[DFT-r2SCAN] TaSi₂ (tantalum silicide) in P6₂22, No. 180, V_Si–Cl complex, Cl neighboring 5 Ta and 7 Si, vacancy creation included, reference states: Cl₂(g) for added Cl, elemental silicon for removed Si (remark: not checked against measurements): solution energy (without zero-point energy) = 2.87 eV, solution energy (with zero-point energy) = 2.90 eV
[optB86b-vdW on r2SCAN geometries] Ni2Si in Pnma, Sb on Ni's site, the lowest of the inequivalent sites, rich limits set by the pure elements or spontaneous vacancies, ignoring other compounds (remark: not checked against measurements): solution energy (Ni-rich, Sb from bulk Sb) = 4.18 eV, solution energy (Si-rich, Sb from bulk Sb) = 3.38 eV
[r2SCAN+rVV10 on rescaled r2SCAN geometries] Ti₂AlN (titanium aluminum nitride) in P6₃/mmc, No. 194, V_N–C complex, C–Ti coordination number 6, E_f(V_N) included, reference states: diamond and elemental N (remark: not checked against measurements): solution energy (without zero-point energy) = 1.88 eV
[DFT-r2SCAN] Ta₅N₆ (tantalum nitride) in P6₃/mcm, No. 193, substitutional In impurity at the N site (remark: not checked against measurements; the ideal crystal is unstable in this method): solution energy (against bulk In and N2) = 5.77 eV
[DFT-r2SCAN] nickel interstitial in amorphous AlN, q = 0, ensemble mean over amorphous models, lowest-energy site in each (remark: not checked against measurements; a learned potential made the glass): solution energy (against bulk Ni) = 1.06 eV, solution energy (against a free Ni atom) = -3.53 eV
[PBEsol on rescaled r2SCAN geometries] Nb₂N (niobium nitride) in P3̄1m, No. 162, C in an interstitial position, most stable site, C taken from diamond (remark: not checked against measurements; the lowest interstitial has a host atom off its site, which may take a high barrier to reach; in the undisturbed crystal it would dissolve less, bind to vacancies more strongly and perhaps move faster): solution energy (without zero-point energy) = -0.50 eV
[RPBE on r2SCAN geometries] ZrSi₂ (zirconium silicide) in Cmcm, No. 63, substitutional Ca impurity at the Zr site, chemical potentials bounded by the elemental phases or spontaneous vacancy formation, competing compounds not considered (remark: not checked against measurements): solution energy (Zr-rich, Ca from bulk Ca) = 1.59 eV, solution energy (Si-rich, Ca from bulk Ca) = -0.07 eV
[optB86b-vdW on r2SCAN geometries] AuAl₂ intermetallic in Fm3̄m, No. 225, substitutional Ag impurity at the Au site (remark: not checked against measurements): solution energy (against bulk Ag and bulk Au) = 1.29 eV
[r2SCAN+rVV10 on rescaled r2SCAN geometries] CoSi (cobalt silicide) in P2₁3, No. 198, V_Si–P complex, P with 7 Co and 6 Si neighbors, incl. vacancy formation, μ_P from PH₃ with H₂ released, μ_Si from pure Si (remark: not checked against measurements): solution energy (without zero-point energy) = 0.36 eV, solution energy (with zero-point energy from r2SCAN) = 0.18 eV
[optB86b-vdW on r2SCAN geometries] TiSi2 in Cmcm, Rh on Ti's site, rich limits set by the pure elements or spontaneous vacancies, ignoring other compounds (remark: not checked against measurements): solution energy (Ti-rich, Rh from bulk Rh) = 1.86 eV, solution energy (Si-rich, Rh from bulk Rh) = 0.16 eV
[DD-PBE0 on r2SCAN geometries] an extra Rh atom in amorphous GeO2, charge 0, mean over cells' lowest sites (remark: not checked against measurements; a learned potential made the glass): solution energy (against a free Rh atom) = -2.15 eV
[DD-PBE0 on r2SCAN geometries] rhodium interstitial in amorphous MgAl₂O₄, charge state q = +3, electron chemical potential at midgap, average over the cells' most stable sites (remark: not checked against measurements; a learned potential made the glass): solution energy (against a free Rh atom) = -0.89 eV
[PBEsol on r2SCAN geometries] Mo₂C (molybdenum carbide) in Pbcn, No. 60, substitutional La impurity at the Mo site, chemical potentials bounded by the elemental phases or spontaneous vacancy formation, competing compounds not considered (remark: not checked against measurements): solution energy (Mo-rich, La from bulk La) = 3.28 eV, solution energy (C-rich, La from bulk La) = 2.98 eV
[RPBE on r2SCAN geometries] RhAl intermetallic in Pm3̄m, No. 221, substitutional Co impurity at the Al site, chemical potentials bounded by the elemental phases or spontaneous vacancy formation, competing compounds not considered (remark: not checked against measurements): solution energy (Rh-rich, Co from bulk Co) = 0.20 eV, solution energy (Al-rich, Co from bulk Co) = 1.78 eV
[DFT-r2SCAN] an extra Ni atom in borophosphosilicate glass with three B and two P to 14 Si, charge +1, Fermi level at mid-gap, mean over cells' lowest sites (remark: not checked against measurements; the glass is a bond-switching model): solution energy (against bulk Ni) = 1.64 eV, solution energy (against a free Ni atom) = -2.95 eV
[optB86b-vdW on r2SCAN geometries] ZrB₂ (zirconium boride) in P6/mmm, No. 191, Mn in an interstitial position (remark: not checked against measurements; may not be converged with the cell's size; it pushes an atom of B off its site): solution energy (against bulk Mn) = 7.86 eV
[DFT-r2SCAN] Ta₂C (tantalum carbide) in P3̄m1, No. 164, V_Ta–Cl complex, Cl coordinated by 3 Ta and 3 C, vacancy formation energy included, Cl from HCl releasing H₂, removed Ta referenced to elemental Ta (remark: not checked against measurements): solution energy (without zero-point energy) = 5.08 eV, solution energy (with zero-point energy) = 5.09 eV
[RPBE on r2SCAN geometries] Mo₃Si (molybdenum silicide) in Pm3̄n, No. 223, substitutional Pd impurity at the Si site (remark: not checked against measurements): solution energy (against bulk Pd and bulk Si) = 1.42 eV
[r2SCAN+rVV10 on rescaled r2SCAN geometries] Ru2Al3 in I4/mmm, S trapped at a vacancy of Ru, S next to 4 Ru and 5 Al, one Al atom moved from its own site to a site of Ru, including the vacancy's formation, S taken from H2S with release of H2, removed Ru referred to the pure element (remark: not checked against measurements): solution energy (without zero-point energy) = 1.63 eV, solution energy (with zero-point energy from r2SCAN) = 1.56 eV
[DFT-r2SCAN] TaC (tantalum carbide) in Fm3̄m, No. 225, substitutional Cd impurity at the C site (remark: not checked against measurements): solution energy (against bulk Cd and diamond) = 7.71 eV
[optB86b-vdW on r2SCAN geometries] CoSi₂ (cobalt silicide) in Fm3̄m, No. 225, substitutional In impurity at the Co site, chemical potentials bounded by the elemental phases or spontaneous vacancy formation, competing compounds not considered (remark: not checked against measurements): solution energy (Co-rich, In from bulk In) = 4.12 eV, solution energy (Si-rich, In from bulk In) = 2.77 eV
[DFT-r2SCAN] IrSi in Pnma, interstitial Ar, most stable site, Ar next to 4 Ir and 5 Si, host Si/Ir displaced off the lattice sites, Ar taken from Ar gas (remark: not checked against measurements; the small cell strains the interstitial, raising its energy): solution energy (without zero-point energy) = 8.05 eV, solution energy (with zero-point energy) = 8.09 eV
[DFT-r2SCAN] Au in Fm3̄m, No. 225, substitutional Cr (remark: not checked against measurements): solution energy (against bulk Cr) = -0.30 eV
[PBEsol on r2SCAN geometries] V₂AlC (vanadium aluminum carbide) in P6₃/mmc, No. 194, substitutional Mo impurity at the vanadium site (remark: not checked against measurements): solution energy (against bulk Mo and bulk V) = 0.63 eV